First-principles data

According to LDA, Ti₂SrBaO₆ (P4/mmm) (biaxial ε∥ = +0.8%, (001) plane) has a theoretical band gap of 1.66 eV. In experiments on Ba0.5Sr0.5TiO3 (alloy, Pm-3m), the optical gap is 3.2 eV (film, spin-coated at 8000 rpm on Si, annealed at 850 C, Tauc plot from reflectance).
At the PBEsol level, Cd₄S₂SeTe (P3m1) (uniaxially strained by -3% along [0001], zero transverse strain) (remark: doubtful: the gap is so narrow that the bands may be crossed or inverted) shows a theoretical band gap of 0.05 eV.
At the HSE06 level, Pt₃Pd₃Nb₂ (Pmmm) shows a theoretical band gap of 0.00 eV.
At the optB86b-vdW level, Cr₄BC (P4/mbm) shows a theoretical band gap of 0.00 eV.
At the vdW-DF-cx level, alpha-Ga2O3 (R-3c) (-2.4% biaxial strain in the (10-10) plane) shows a theoretical band gap of 2.97 eV. In the lab, unstrained Ga2O3 (α, corundum, R-3c) shows a band gap of 5.1 eV.
At the DD-RSH-CAM level, Cd3MgS2Te2 (Pmm2) shows a theoretical band gap of 1.88 eV.
According to r2SCAN, CdHgS₂ (R3m) (cell parameters taken from HgZnS₂) has a theoretical band gap of 0.71 eV.
At the HSE06 level, BiTeS (C2/m) (-2% biaxial strain in the (001) plane) shows a theoretical band gap of 0.00 eV.